PET-MAD-S 1.6 (machine-learned potential) predicts that InSb (indium antimonide) in Pmna (+3% axial strain along [001] at fixed cross-section) has an energy difference ΔE with respect to the unstrained lattice of 5.708 meV atom⁻¹ and an axial stress under uniaxial loading (tensile positive) of 2.101 GPa.
GW (G0W0 from HSE06) predicts that CH3SiNO in Pnma has a computed energy band gap of 9.15 eV.